Simulation summary

| crystal | measured | method | remark | n-type Schottky barrier height [eV] | p-type Schottky barrier height [eV] |
|---|---|---|---|---|---|
| Zr2Ni on a 6H-SiC(0001) substrate | - | r2SCAN with HSE06 band edges | this method failed its lab check | 0.48 | 2.43 |
| In on a diamond(100) substrate | In on C (diamond): Schottky barrier for holes = 0.81 eV ((001) face, hydrogen-terminated surface, I-V) | r2SCAN with HSE06 band edges | this method failed its lab check | 4.47 | 0.83 |
| monolayer SnO on Cu(110) | - | r2SCAN+rVV10 with HSE06 band edges | this method failed a lab check: a barrier's change between two contacts, against spectra | 1.624 | 2.364 |
| VB2 on an AlSb(110) substrate | - | r2SCAN with HSE06 band edges | this method failed its lab check | 0.80 | 0.77 |